Computed values

trigonal Fe3GaSi2 (No. 164) by DFT (r2SCAN) → magnetization M 0.00 μB per atom
Ba3(PO4)2 (R-3m) by r2SCAN+rVV10 → magnetization M 0.00 μB per atom
cubic SrLa2O4 (No. 227) by G0W0 from r2SCAN (with r2SCAN's spin-orbit coupling added) → smallest direct bandgap in single-shot GW (G₀W₀) with spin–orbit effects 5.53 eV, computed G0W0+SOC direct–fundamental gap difference 0.00 eV
CaCu5-type LaNi5, (11-20) surface plane by DFT (r2SCAN) → surface energy σ 1.90 J/m2